* the gas-phase ligand exchange VCl4 + SiH(CH3)3 → VHCl3 + SiCl(CH3)3: ωB97X-D3(BJ) V-H distance (new bond in the first product) 1.58 Å, V-H Mayer bond order (new bond in the first product) 0.96, Hirshfeld charge on the V in the first product 0.35 e, Si-Cl distance (new bond in the second product) 2.08 Å, Si-Cl Mayer bond order (new bond in the second product) 1.09, Hirshfeld charge on the Si in the second product 0.39 e